Calculated properties

When the (001) Bi2O2Se surface in I4/mmm, tetragonal (against: CdTe) is calculated with band alignment (HSE06, as a correction to r²SCAN+rVV10) (remark: about 1.2 eV less on a face of like energy), the barrier for holes from CdTe by HSE06 is 0.10 eV.
We ran band alignment (HSE06, as a correction to r²SCAN+rVV10) on the (001) LiAlMo2O8 surface in P-1, triclinic (against: CdTe) (remark: about 1.6 eV more on a face of like energy) and found that its barrier for holes from CdTe by HSE06 is 2.79 eV.